First-principles data

Crystal; Symmetry; System; Functional; Result; lab value
AlN; -; (11-20) surface, 4.7 Å film; DFT-PBE; calculated minimum direct band gap 2.028 eV; bulk AlN (adamantine, P63mc): band gap 6.2 eV (300 K)
rock-salt MgSe; No. 225; -; AM05; volume per atom 20.4 A^3/atom; -